{"compound": "Ti2Al", "space_group": "P63/mmc", "system": "neutral Ti vacancy (14-fold site), 36-atom cell, Al-rich", "method": "MACE-MPA-0 (machine-learned potential)", "defect formation energy [eV]": 1.77}
{"compound": "KNaZn3O4", "space_group": "Cm", "system": "neutral O vacancy (next to 2 Na and 2 Zn), 27-atom cell, from the pure elements", "method": "r2SCAN+D4", "defect formation energy [eV]": 4.53}